Simulation summary

ZnV2O6 (space group C2/c) by r2SCAN => 3d orbital population per Zn atom (occupied states) 9.9, Zn 3d-band center vs. VBM (occupied states) -4.13 eV, 3d orbital population per V atom (occupied states) 2.9, V 3d-band center vs. VBM (occupied states) -3.49 eV, 2p orbital population per O atom (occupied states) 4.8, O 2p-band center vs. VBM (occupied states) -2.60 eV
FrTcF8 (space group P4/nmm) by r2SCAN => E_form -2.22 eV per atom
IrTe2Cl (space group R3m) by r2SCAN shifted to the HSE06 gap + spin-orbit coupling => refractive index for 589 nm light polarised normal to the c axis 4.56, index of refraction for c-polarized light (589 nm) 3.47
ZrTi₂AgN (space group P4/mmm, No. 123) by r2SCAN => average interband ε₂ between 800 and 2500 nm 29
EuAu (space group Pnma, No. 62) by r2SCAN => DOS at EF 0.70 per eV per atom
TlCuSnCl₆ (space group P-31c, No. 163) by r2SCAN+rVV10 => E above hull 63 meV per atom, cohesive energy Ec 3.05 eV per atom, density ρ 3.99 g cm⁻³, energy of formation including the spin-orbit interaction -1.047 eV per atom
Ni₃Al₂Si (space group Cmmm, No. 65) by r2SCAN => lightness in the CIE L*a*b* color space 75, CIE a* 0.00, CIELAB b* (+ yellow, − blue) 2, CIELAB chroma 2
Ta₂FeAl₃ (space group P6₃/mmc, No. 194) by r2SCAN => 5d orbital population per Ta atom (occupied states) 4.1, occupied Ta 5d band centre relative to EF -2.07 eV, 3d orbital population per Fe atom (occupied states) 6.8, occupied Fe 3d band centre relative to EF -2.36 eV, 3p orbital population per Al atom (occupied states) 2.4, occupied Al 3p band centre relative to EF -3.94 eV